Relaxed structures from a DFT study of these cases:
- tris(acetylacetonato)ruthenium adsorbed on bare cubic TaN(100), distorted
- the reaction Ru(acac)3 → Ru(acac)2* + acac* (Ru(acac)3 = tris(acetylacetonato)ruthenium) on bare cubic TaN(100), distorted
- the reaction Ru(acac)3 → C15H20O6Ru* + H* (by C-H scission, on the surface's metal atoms; Ru(acac)3 = tris(acetylacetonato)ruthenium) on bare cubic TaN(100), distorted

They can include metastable forms and reference structures, such as a clean host or a free molecule. Learned potentials proposed many of the starting structures, and made any amorphous part.

A slab (C15H21N48O6RuTa48, net moment 0.2 μB), relaxed in r2SCAN+rVV10 with the first 32 atoms held:
139
Lattice="12.4087 0 0 0 12.4087 0 0 0 27.5" pbc="T T F"
N 0 0 6
N 3.102 0 6
N 6.204 0 6
N 9.306 0 6
Ta 1.551 1.551 6
Ta 4.653 1.551 6
Ta 7.755 1.551 6
Ta 10.858 1.551 6
N 0 3.102 6
N 3.102 3.102 6
N 6.204 3.102 6
N 9.306 3.102 6
Ta 1.551 4.653 6
Ta 4.653 4.653 6
Ta 7.755 4.653 6
Ta 10.858 4.653 6
N 0 6.204 6
N 3.102 6.204 6
N 6.204 6.204 6
N 9.306 6.204 6
Ta 1.551 7.755 6
Ta 4.653 7.755 6
Ta 7.755 7.755 6
Ta 10.858 7.755 6
N 0 9.306 6
N 3.102 9.306 6
N 6.204 9.306 6
N 9.306 9.306 6
Ta 1.551 10.858 6
Ta 4.653 10.858 6
Ta 7.755 10.858 6
Ta 10.858 10.858 6
N 4.674 4.876 8.044
N 10.842 11.018 8.035
Ta 2.881 0.01 8.139
Ta 9.156 0.034 8.097
N 4.571 1.395 8.127
N 7.718 1.738 8.15
N 1.544 1.758 8.132
N 1.553 4.468 8.058
N 7.729 4.501 8.114
N 10.803 4.813 8.097
Ta 0.14 6.18 8.134
Ta 2.895 6.216 8.124
Ta 9.105 6.235 8.086
Ta 6.376 6.27 8.13
N 4.62 7.59 8.06
N 10.843 7.603 8.096
N 7.748 7.984 8.121
N 1.547 10.653 8.149
N 7.747 10.722 8.134
N 4.578 11.039 8.09
Ta 6.27 0.02 8.219
N 10.872 1.398 8.153
Ta 6.03 3.126 8.227
Ta 9.435 3.097 8.154
Ta 3.26 3.152 8.19
N 1.525 7.904 8.243
Ta 3.255 9.289 8.181
Ta 6.008 9.311 8.222
Ta 9.451 9.309 8.157
Ta 0.13 12.384 8.223
Ta 12.279 3.148 8.31
Ta 12.252 9.295 8.317
Ta 1.488 1.538 10.22
Ta 4.722 1.459 10.236
Ta 7.605 1.452 10.238
Ta 10.889 1.655 10.232
Ta 4.623 4.531 10.163
N 9.36 6.216 10.231
Ta 1.499 10.875 10.231
Ta 4.731 10.955 10.206
Ta 7.626 10.988 10.219
Ta 10.922 4.571 10.294
Ta 7.652 4.691 10.341
N 6.147 6.145 10.29
N 3.115 6.209 10.261
N 12.319 6.263 10.274
N 9.28 0.037 10.363
N 3.076 3.059 10.443
N 9.242 3.077 10.38
Ta 1.399 4.678 10.366
Ta 4.868 7.77 10.373
Ta 7.75 7.779 10.354
Ta 10.933 7.914 10.368
N 3.117 9.285 10.429
N 9.227 9.385 10.352
Ta 10.901 10.842 10.374
N 3.056 0.007 10.476
N 12.376 0.04 10.55
N 6.195 3.062 10.535
N 6.237 9.415 10.47
Ta 1.519 7.715 10.592
N 0.111 9.347 10.634
N 0.045 3.043 10.688
N 6.159 0.007 10.918
H 10.803 10.832 12.14
O 10.589 4.928 12.285
Ru 8.884 6.328 12.321
O 1.44 6.964 12.321
O 7.34 7.726 12.293
O 7.451 4.85 12.377
O 10.484 7.724 12.393
C 1.331 5.469 12.507
H 3.498 5.268 12.551
C 5.885 7.55 12.563
H 0.257 9.129 12.949
C 6.287 5.052 13.087
H 5.705 9.644 13.068
C 2.629 5.026 13.16
C 5.629 6.233 13.154
H 5.931 2.952 13.327
H 2.606 3.945 13.321
C 11.368 4.758 13.394
C 0.261 5.082 13.482
C 5.487 8.67 13.511
C 10.792 8.351 13.593
H 4.413 8.616 13.716
C 11.94 9.034 13.735
H 4.785 6.226 13.832
C 5.954 3.866 13.93
H 2.76 5.515 14.135
H 10.326 3.082 14.158
O 8.583 6.309 14.268
H 4.996 3.99 14.432
C 10.639 4.074 14.505
H 0.651 4.876 14.478
H 6.029 8.609 14.461
H 6.734 3.732 14.686
C 9.861 8.277 14.699
H 12.146 9.509 14.683
H 9.736 4.62 14.778
C 8.922 7.348 15.004
H 11.276 3.952 15.379
H 10.044 9.029 15.455
H 7.101 7.379 16.126
C 8.179 7.383 16.307
H 8.405 6.48 16.881
H 8.443 8.255 16.903

A slab (C15H21N48O6RuTa48, net moment 1.3 μB), relaxed in r2SCAN+rVV10 with the first 32 atoms held:
139
Lattice="12.4087 0 0 0 12.4087 0 0 0 27.5" pbc="T T F"
N 0 0 6
N 3.102 0 6
N 6.204 0 6
N 9.306 0 6
Ta 1.551 1.551 6
Ta 4.653 1.551 6
Ta 7.755 1.551 6
Ta 10.858 1.551 6
N 0 3.102 6
N 3.102 3.102 6
N 6.204 3.102 6
N 9.306 3.102 6
Ta 1.551 4.653 6
Ta 4.653 4.653 6
Ta 7.755 4.653 6
Ta 10.858 4.653 6
N 0 6.204 6
N 3.102 6.204 6
N 6.204 6.204 6
N 9.306 6.204 6
Ta 1.551 7.755 6
Ta 4.653 7.755 6
Ta 7.755 7.755 6
Ta 10.858 7.755 6
N 0 9.306 6
N 3.102 9.306 6
N 6.204 9.306 6
N 9.306 9.306 6
Ta 1.551 10.858 6
Ta 4.653 10.858 6
Ta 7.755 10.858 6
Ta 10.858 10.858 6
N 10.843 1.341 8.134
N 4.602 1.394 8.109
N 7.795 1.71 8.118
N 1.6 1.754 8.143
Ta 9.497 3.089 8.121
N 1.553 4.447 8.093
N 10.822 4.819 8.085
N 4.623 4.859 8.125
Ta 2.881 6.185 8.128
Ta 9.185 6.278 8.141
N 4.593 7.564 8.106
N 10.832 7.612 8.148
N 1.56 7.933 8.082
N 7.719 7.946 8.088
Ta 12.201 9.24 8.137
N 1.515 10.671 8.082
N 7.703 10.677 8.104
N 4.63 11.028 8.124
N 10.903 11.012 8.063
Ta 9.155 12.36 8.141
Ta 0.192 0.017 8.171
Ta 6.284 0.003 8.189
Ta 3.29 3.126 8.174
Ta 6.083 3.11 8.178
N 7.819 4.495 8.154
Ta 0.112 6.218 8.227
Ta 6.325 6.21 8.25
Ta 3.261 9.319 8.167
Ta 6.043 9.294 8.243
Ta 9.463 9.291 8.161
Ta 2.928 12.393 8.216
Ta 12.288 3.104 8.259
Ta 1.577 1.536 10.211
Ta 4.774 1.514 10.23
Ta 7.665 1.472 10.222
Ta 10.944 1.547 10.196
Ta 4.722 4.663 10.208
Ta 7.584 4.71 10.223
Ta 4.754 7.822 10.204
Ta 10.748 10.724 10.241
Ta 4.733 10.968 10.245
Ta 7.606 10.991 10.21
Ta 10.971 4.5 10.259
Ta 1.423 4.675 10.272
N 9.25 6.109 10.329
N 3.087 6.212 10.329
N 12.216 6.247 10.349
Ta 1.423 7.63 10.281
Ta 7.731 7.755 10.26
N 0.118 9.398 10.259
N 9.16 9.396 10.269
Ta 1.647 10.943 10.31
N 9.312 3.04 10.362
N 3.145 3.12 10.425
N 3.131 9.306 10.38
N 9.307 12.407 10.41
N 12.399 12.381 10.399
N 3.183 0.09 10.532
N 0.077 2.976 10.587
N 6.233 3.095 10.61
N 6.215 9.364 10.607
N 6.138 6.241 10.692
N 6.19 0.048 10.939
Ta 10.622 6.911 11.726
Ru 12.016 8.742 12.222
O 10.885 10.514 12.293
O 1.419 10.828 12.321
O 1.213 7.337 12.4
O 8.742 7.679 12.415
C 11.442 4.921 12.693
C 0.532 4.991 12.812
C 1.415 6.054 12.803
H 3.523 6.44 12.833
H 11.381 2.754 12.939
H 9.029 12.236 13.033
H 9.812 3.559 13.149
H 6.527 8.996 13.099
H 2.997 0.382 13.178
H 0.982 4.092 13.23
C 11.021 11.489 13.238
C 10.885 3.65 13.325
C 1.136 11.733 13.254
C 2.775 5.899 13.416
O 10.819 6.029 13.396
H 3.068 4.852 13.504
H 6.442 7.287 13.49
C 8.397 8.122 13.605
C 12.241 12.012 13.657
C 6.915 8.23 13.781
C 9.722 11.922 13.825
C 2.321 12.353 13.921
O 11.629 8.559 14.2
H 12.156 0.342 14.448
H 11.053 3.692 14.409
H 2.751 6.342 14.416
H 9.234 11.095 14.353
H 2.899 11.583 14.447
H 9.857 0.345 14.516
H 2.031 0.712 14.638
C 9.221 8.448 14.666
H 6.633 8.485 14.799
C 10.62 8.57 14.952
H 8.638 8.665 15.554
C 10.938 8.825 16.406
H 12.002 8.681 16.576
H 10.686 9.862 16.651
H 10.358 8.179 17.065
